Computed values

Calculations on the recoil ejection of SiF3 from the surface of Si(100)-(2×1), with one H on each dimer atom, then modified (added HF: 2.5 per nm²) (kick along the outward normal to the group SiF3 as a whole, which has 1 Si-Si bond to the surface and whose Si lies 0.93 Å below the highest atom, 1.18 nm² cell at 0 K) with HSE06 on r2SCAN geometries (remark: the same calculation in r2SCAN missed its lab check on differences between elements' cohesive energies) yield a frozen-fragment dissociation energy for loss of neutral SiF3 of 2.75 eV.